DFT results

bare GaN(10-10), surface Ga atom (bonded to H and 3 N; 0.1 Å above the adsorbate-free surface's top heavy atom) beside reacted GeH4 (split into GeH3 (on N) and H (on Ga)), coverage 1.01 per nm²
functional: r2SCAN+rVV10
remark: other products may be lower
r(Ga-H): 1.56 Å
length of the shortest gallium–nitrogen bond: 1.96 Å
maximum Ga–N bond length: 2.01 Å